KTa₃O₈ (space group Cmcm) by DFT (r2SCAN) => magnetic moment per atom 0.0 μB per atom
Sr₂Ru₃O₁₀ (space group P1) by DFT (r2SCAN) (remark: the magnetic order is undecided) => magnetic moment per atom 0.1 μB per atom
Ta₄PtC₃ (space group P6₃/mmc) by DFT (r2SCAN) => magnetic moment per atom 0.0 μB per atom
LiNO₃ (lithium nitrate) (space group P4₃32) by r2SCAN+rVV10 => magnetic moment per atom 0.0 μB per atom
ThMnRh2 (space group Fm-3m) by DFT (r2SCAN) => magnetic moment per atom 1.2 μB per atom
Nb₄C₃ (space group Pm-3m) by DFT (r2SCAN) => magnetic moment per atom 0.0 μB per atom
BaIrGa₄ (space group Pmma) by DFT (r2SCAN) => magnetic moment per atom 0.0 μB per atom
Be2Si2SbAs3 (space group Pc) by DFT (r2SCAN) => magnetic moment per atom 0.0 μB per atom
Li9Mg6AlO12 (space group P2/m) by DFT (r2SCAN) => magnetic moment per atom 0.0 μB per atom
Mn₃FeCo₄Sb₂ (space group I4/mmm) by DFT (r2SCAN) (remark: the magnetic order is undecided) => magnetic moment per atom 2.0 μB per atom
MnTiN₂ (space group R-3m) by DFT (r2SCAN) => magnetic moment per atom 0.0 μB per atom
TiTa₂CO₂ (space group Amm2) by DFT (r2SCAN) => magnetic moment per atom 0.0 μB per atom